Simulation summary

Task: estimate the r2SCAN result for ordered In0.75Ga0.25As0.5Sb0.5 [Cm].
Answer: unit cell dimension a 14.59 angstrom, lattice constant b 4.401 angstrom, cell parameter along the c axis 7.646 angstrom, calculated density 5.546 g cm⁻³, avg. NN distance rNN 2.606 angstrom and lattice angle β of the conventional cell 99.96 deg

Q: What does optB86b-vdW give for Fe3Co3Pb2C2 [Pmmm]?
A: The magnetization M is 0.1 μB per atom.

Measurements on Ni (fcc, Fm-3m) find an ordered moment of 0.6 μB (for Ni, 0 K, neutron diffraction).
Q: What does PBE give for Ni [Im-3m]?
A: The density of states within about 0.2 eV of the Fermi energy is 1.641 states/eV per atom, the Fermi-surface average of vF is 2.681 10⁵ m/s, the spin polarization near the Fermi level is -68.69 % and the largest on-site spin moment is 0.577 Bohr magnetons.

Q: What does PBEsol give for ordered CoGe0.5Si0.5 [Pmn21]?
A: The magnetization M is 0.1 μB per atom.

Q: What does LDA give for ZrTi2GeO8 [Cm] (+4.5% shear strain between [100] and [010]) (remark: doubtful)?
A: The me* is 1.00 m₀.

Task: estimate the PBE0@PBE result for GeSiO4 [P321].
Answer: calculated smallest direct gap 6.612 eV

In the lab, Na3Sb (hexagonal, Na3As type, P63/mmc) shows a band gap of 1.1 eV (n-type).
Task: estimate the PBEsol result for hexagonal Na3Sb [P63/mmc] (ε_[1-100] = +3%, uniaxial).
Answer: calculated electronic band gap 0.3 eV

Q: What does PBE give for a sheet of Ga2TeSe (+3% uniaxial strain along a shortest lattice vector)?
A: The lowest q = 0 optical phonon frequency ν_opt (minus sign if imaginary) is 47.31 cm^-1.